Simulation summary

monoclinic PbCdSn₂Se₄ [Pm, No. 6], Va_Sn⁰ (site 1 of 2), 32-atom cell, from the pure elements / rVV10 / E_form 1.25 eV
tetragonal CrPdAu₂ [P4/mmm, No. 123], Pd_Au⁰, 32-atom cell, from the pure elements / r2SCAN / E_form -0.09 eV
orthorhombic CaYZn₄ [Immm, No. 71], Va_Ca⁰, 24-atom cell, from the pure elements / HSE06 (remark: doubtful: it includes the strain energy of another functional's geometry) / E_form 2.48 eV
orthorhombic TaNb₂N₃ [Imm2, No. 44], Va_Ta⁰, 24-atom cell, from the pure elements / PBEsol / E_form 4.07 eV
In2Ga4PAs5 [Cm], neutral Ga vacancy (site 3 of 4), 36-atom cell, from the pure elements / PET-OMat-S (machine-learned potential) / E_form 3.01 eV
HfZrGe2O8 [Pm], neutral Ge-on-Hf antisite, 48-atom cell, from the pure elements / HSE06 (remark: doubtful: two programs disagree under PBEsol) / E_form 5.98 eV
orthorhombic caesium lead iodide [Cmcm, No. 63], I_Pb⁰, 30-atom cell, from the pure elements / PBEsol (remark: doubtful: the cell, or its vacuum, may be too small for this result) / E_form 2.32 eV
trigonal TiSn₄S₂Se₈ [P3m1, No. 156], Va_S⁰ (site 1 of 2), 45-atom cell, from the pure elements / r²SCAN+D3(BJ) / E_form 1.73 eV